Pt2InSe3 in P-3m1 by HSE06 with spin-orbit coupling -> topological energy gap from the HSE06 hybrid functional 0.00 eV